First-principles data

Within r²SCAN with HSE06 band edges, Zn on S's site in 4H-ZnS in P63mc (site 2a at 0 0 0.19, in the growth that favours it most) (remark: further charges may be stable) is found to have a formation energy with the Fermi level at midgap of 2.90 eV. Within DFT-r2SCAN, Zr<sub>6</sub>C<sub>3</sub>N<sub>2</sub>(001) in C2/m, #12 (top layer half a layer of N, then 3 Zr) is found to have a direction-averaged surface stress (tensile positive) of 0.2 N/m. Within DFT-r2SCAN, the (110) surface of BaNb5O8 in P4/m (ending in O (out of NbO2) over NbO (out of NbO2), NbO2 and BaNb) is found to have a WF of 4.2 eV. Substitutional Cl on the O site (Cl<sub>O</sub>) in Lu<sub>2</sub>Ti<sub>4</sub>O<sub>11</sub> in C2/c, #15 (site 8f at 0.22 0.15 0.79, in the growth that favours it most) was studied in r²SCAN with HSE06 band edges (remark: further charges may be stable), where its formation energy at the VBM for charge state +1 equals -2.00 eV. Within DFT-r2SCAN, a neutral Se-site vacancy (V<sub>Se</sub>) in Nb<sub>5</sub>Se<sub>4</sub> in I4/m, #87 (Se-rich) is found to have an E<sub>f</sub> (unrelaxed) of 3.65 eV and a total moment difference (final − initial) of 0.0 Bohr magnetons. Within r²SCAN with HSE06 band edges, substitutional C on the P site (C<sub>P</sub>) in CaP in P-62m, #189 (site 2e at 0 0 0.3, in the growth that favours it most) is found to have a formation energy with the Fermi level at midgap of 2.90 eV. A dilute Al dopant in CaMg<sub>2</sub>Au in Cmcm, #63 was studied in DFT-r2SCAN (remark: it replaces Mg; with a chemical potential of -0.05 eV for the replaced atom), where its solution energy E<sub>sol</sub> (elemental solute reference) equals -0.15 eV. Within r²SCAN+U, Ba<sub>5</sub>Mo<sub>2</sub>O<sub>10</sub>(010) in Cc, #9 (top layer half a layer of Ba<sub>4</sub>O<sub>2</sub>, then O) is found to have a γ<sub>surf</sub> of 0.7 J/m². Within r²SCAN with HSE06 band edges, substitutional F on the O site (F<sub>O</sub>) in wolframite-type GaTaO<sub>4</sub> (site 4g at 0.23 0.11 0.92) is found to have a no. of unpaired electrons for defect charge +1 of 0.00, a no. of unpaired electrons for defect charge 0 of 1 and a no. of unpaired electrons for defect charge -1 of 0.00. Within r²SCAN+rVV10, a neutral hydrogen vacancy (VH) in C17H15CdNO6 in C2/c (8f position, fractional coordinates 0.14, 0.41, 0.91, hydrogen-rich environment) is found to have a formation energy E<sub>f</sub> of 2.1 eV. Within r²SCAN with HSE06 band edges, a Cu-site vacancy (V<sub>Cu</sub>) in SrLuCuS<sub>3</sub> in Cmcm, #63 (in the growth that favours it most) is found to have a formation energy with the Fermi level at midgap of -0.16 eV. Within DFT-r2SCAN, Nd<sub>3</sub>Si<sub>2</sub>S<sub>8</sub>Br(110) in C2/c, #15 (top layer half a layer of Br, then Nd) is found to have a γ<sub>surf</sub> of 0.5 J/m². Na<sub>2</sub>IrH<sub>7</sub> in C2/c, #15 was studied in r²SCAN+rVV10, where its distance between the nearest iridium and hydrogen atoms equals 1.59 Å and its distance between the nearest sodium and hydrogen atoms equals 2.25 Å. V<sub>Mo</sub>-mediated W<sub>Mo</sub> diffusion in bcc Mo in Im-3m, #229 was studied in DFT-r2SCAN, where its E<sub>m</sub> (3D) equals 1.74 eV, its energy at the top of the highest solute-atom jump equals 1.74 eV, its Q<sub>d</sub> equals 4.78 eV, its E<sub>form</sub>(vacancy) equals 3.07 eV and its dopant–vacancy binding energy (positive for a bound pair) equals 0.02 eV. Experimentally, Mo (Im-3m) has an activation energy of diffusion of 4.7701 eV (for W). A substitutional Al dopant neighboring a F interstitial (Al<sub>Ge</sub>–F<sub>i</sub>) in diamond-cubic Ge in Fd-3m, #227 was studied in DFT-HSE06, where its binding energy E<sub>b</sub> (energy released on pairing) for Al<sub>Ge</sub><sup>1-</sup> + F<sub>i</sub><sup>1+</sup> -> (Al<sub>Ge</sub>-F<sub>i</sub>)<sup>0</sup> equals 1.22 eV and its binding energy E<sub>b</sub> (energy released on pairing) for Al<sub>Ge</sub><sup>1-</sup> + F<sub>i</sub><sup>1-</sup> -> (Al<sub>Ge</sub>-F<sub>i</sub>)<sup>2-</sup> equals 0.33 eV. Within DFT-r2SCAN, Tb<sub>3</sub>Cu<sub>3</sub>Sb<sub>4</sub>(100) in I-43d, #220 (top layer half a layer of Tb<sub>2</sub>Cu<sub>2</sub>, then 2 Sb) (remark: 4f levels left out) is found to have an energy of occupied surface states above the valence band maximum of 0.17 eV and a direction-averaged surface stress (tensile positive) of 0.1 N/m. C hopping between interstitial positions in hexagonal La<sub>2</sub>O<sub>3</sub> (q = +4) was studied in RPA+ on HSE06's orbitals (remark: The lowest form's or the saddle's largest moves, in the smaller cell and then in HSE06, add up to over 0.8 Å, so HSE06's value is less sure; In earlier runs, with structures that HSE06 relaxed itself, its barrier was 1.57 eV, so r2SCAN's may not suit this or the later methods; this method missed its lab check), where its migration barrier in the (0 0 1) plane equals 1.49 eV. A dilute O solute on N's site in Ti3VN4 in Pm-3m was studied in DFT-r2SCAN, where its heat of solution ΔH<sub>sol</sub> at the solubility limit equals 0.25 eV and its ΔV equals 1.1 Å³ per solute atom. A samarium substitutional on magnesium in B2C2Mg in #64 (8f lattice site located at 0, 0.22, 0.49) was studied in r²SCAN with HSE06 band edges, where its luminescence band width at 300 K for capture of a hole by the defect with charge 0 equals 0.28 eV. Within r²SCAN+rVV10, C<sub>22</sub>H<sub>18</sub>CuN<sub>10</sub>O<sub>14</sub>S<sub>4</sub>(001) in P-1, #2 (top layer H (out of COH), then half a layer of C, H (out of NH), NH, half a layer of C, N (out of ON), H, H (out of OH) and H, from the bulk band edges) is found to have an electron affinity of 4.7 eV. A (11-1)-oriented surface of CaNb<sub>2</sub>O(P<sub>4</sub>O<sub>13</sub>)(P<sub>2</sub>O<sub>7</sub>) in C2/m, #12 (top layer half a layer of O, then Ca) was studied in DFT-r2SCAN, where its γ<sub>surf</sub> equals 0.8 J/m². BiI<sub>3</sub> in P-31m, #162 was studied in r²SCAN+rVV10 with HSE06 band edges, where its p-type pinning level above the valence band edge equals 0.50 eV. The (100) surface of Mg3ZnO4 in Pm-3m (ending in Mg2O2 over MgZnO2, from the bulk band edges) was studied in DFT-r2SCAN, where its ionisation energy equals 4.4 eV. Substitutional Cl on the S site (Cl<sub>S</sub>) in Pd<sub>3</sub>P<sub>2</sub>S<sub>8</sub> in P-3m1, #164 (site 2d at 1/3 2/3 0.6) was studied in r²SCAN+rVV10 with HSE06 band edges (remark: further charges may be stable), where its trap level E<sub>t</sub> − E<sub>v</sub> (1+/1-) equals 1.90 eV and its trap depth E<sub>c</sub> − E<sub>t</sub> (1+/1-) equals 0.70 eV.